Task: estimate the RPBE//rev-vdW-DF2 result for the elementary step cyclo[CH<sub>2</sub>CH<sub>2</sub>CH<sub>2</sub>CHCHCH]* → 1,3-CHD* + H* over Rh(111) (chd: 1,3-cyclohexadiene).
Answer: transition-state energy relative to the adsorbed reactant 0.65 eV